Calculated properties

## low-density a-InGaZnO4 model with ρ = 5.24 g·cm⁻³, In atom (bonded to 5 O; 3.49 Å from the defect) at an O vacancy (charge 0; the missing O was bonded to 2 In and 1 Ga; nearest metals In at 2.4 Å, In at 2.5 Å, Ga at 3.1 Å, Ga at 3.4 Å and In at 3.5 Å)
DFT (r2SCAN) results
remark: not checked against measurements; a learned potential made the glass; with the core hole its sign may differ
initial-state In 1s core-level binding energy shift relative to the In average in the defect-free film: 0.53 eV
ΔE_B(In 1s, initial state) with respect to the same site in the defect-free cell: 0.25 eV

## amorphous form of In2O3, In atom (bonded to 5 O; to 6 O without the defect; 2.55 Å from the defect) at an O vacancy (charge +2; the missing O was bonded to 4 In; nearest metals In at 2.0 Å, In at 2.4 Å, In at 2.5 Å, In at 2.7 Å and In at 3.2 Å)
DFT (r2SCAN) results
remark: not checked against measurements; a learned potential made the glass; includes a lasting rearrangement of the glass; without the cell's charged background, about 0.2 eV higher per unit of positive charge; with the core hole its sign may differ
initial-state In 1s core-level binding energy shift relative to the In average in the defect-free film: -0.02 eV
ΔE_B(In 1s, initial state) with respect to the same site in the defect-free cell: -0.02 eV

## amorphous In-Ga-Zn oxide (In:Ga:Zn = 2:1:1), In atom (bonded to 6 O; 3.71 Å from the defect) at an O vacancy (charge 0; the missing O was bonded to 2 In, 1 Ga and 1 Zn; nearest metals Ga at 1.7 Å, In at 2.0 Å, In at 2.2 Å, Zn at 2.2 Å and Zn at 3.1 Å)
DFT (r2SCAN) results
remark: not checked against measurements; a learned potential made the glass; it may ionize in a larger cell; with the core hole its sign may differ
initial-state In 1s core-level binding energy shift relative to the In average in the defect-free film: -0.05 eV
ΔE_B(In 1s, initial state) with respect to the same site in the defect-free cell: 0.03 eV

## amorphous phase of In-Ga-Zn-O with 4:2:3 cation stoichiometry, In atom (bonded to 5 O and 1 H; to 6 O without the defect; 1.91 Å from the defect) at interstitial H (charge -1; as H on metal; nearest metals In at 1.9 Å, In at 1.9 Å, Zn at 3.5 Å, Zn at 3.5 Å and In at 3.6 Å)
DFT (r2SCAN) results
remark: not checked against measurements; a learned potential made the glass; usually not the lowest form at this charge; includes a lasting rearrangement of the glass; without the cell's charged background, about 0.2 eV higher per unit of positive charge; with the core hole its sign may differ
initial-state In 1s core-level binding energy shift relative to the In average in the defect-free film: -0.06 eV
ΔE_B(In 1s, initial state) with respect to the same site in the defect-free cell: 0.35 eV

## amorphous phase of In-Ga-Zn-O with 3:1:2 cation stoichiometry, In atom (neighbours O at 2.05, 2.12, 2.18, 2.23, 2.27 and 2.35 Å; nearest metal Zn at 3.07 Å), defect-free, quenched sample 6
DFT (r2SCAN) results
remark: not checked against measurements; a learned potential made the glass
initial-state In 1s core-level binding energy shift relative to the In average in the defect-free film: -0.09 eV

## amorphous phase of In-Ga-Zn-O with 5:1:3 cation stoichiometry, In atom (bonded to 6 O; 3.85 Å from the defect) at interstitial H (charge -1; as H on metal; nearest metals In at 1.9 Å, In at 1.9 Å, In at 2.5 Å, In at 2.8 Å and Zn at 3.3 Å)
DFT (r2SCAN) results
remark: not checked against measurements; a learned potential made the glass; usually not the lowest form at this charge; without the cell's charged background, about 0.2 eV higher per unit of positive charge; with the core hole its sign may differ
initial-state In 1s core-level binding energy shift relative to the In average in the defect-free film: 0.10 eV
ΔE_B(In 1s, initial state) with respect to the same site in the defect-free cell: -0.12 eV